Simulation summary

Formula, Symmetry, Theory, Remark, Result
rhodium(III) sulfate (Rh2(SO4)3), "R-3, rhombohedral", r2SCAN with spin–orbit coupling, "The holes are so heavy that they may hop rather than move in bands, which the calculation assumes", intrinsic carrier density at 900 K 1.4e+16 cm⁻³
ordered Hf0.5Ti0.5S3, "Pm, monoclinic", r2SCAN with spin–orbit coupling, "The undoped crystal's own electrons and holes change the coefficient by 10 μV/K or more up to 10¹⁹ per cm³ at 900 K, and the second set's often at heavier doping and lower temperature too. Those values hang on the gap, and on giving electrons and holes the same relaxation time. r2SCAN usually makes a gap too narrow. HSE06 gives these bands a gap of 1.46 eV", intrinsic carrier density at 600 K 4.7e+16 cm⁻³; intrinsic carrier density at 900 K 1.5e+18 cm⁻³